crystal; method; work of adhesion W_adh for rigid separation [J m⁻²]; vertical separation dz at the interface [Å]; WF of the contact [eV]; shift of the vacuum level caused by the 2D overlayer [eV]
monolayer SnO on ZrC(100); r2SCAN+rVV10; 0.543; 3.013; 4.090; -0.008